Simulation summary

Formula; System; Method; Remark; Strain along the c axis if the cell were allowed to relax [%]; Relative linear expansion perpendicular to c expected on cell optimization [%]; Fractional lattice constant change divided by dopant number density [Å³]; Computed ΔE_g from dopant-induced strain only [eV]
4H-SiC (P63mc) doped with 7.6×10²⁰ cm⁻³ Se (1.56% of the C sublattice); periodic array of neutral dopants, site beside 4 Si (hexagonal), at the undoped r2SCAN lattice, site symmetry m; r2SCAN; "not checked against measurements; another form is close in energy, and other methods may prefer it"; 0.361; 0.385; 4.99; 0.002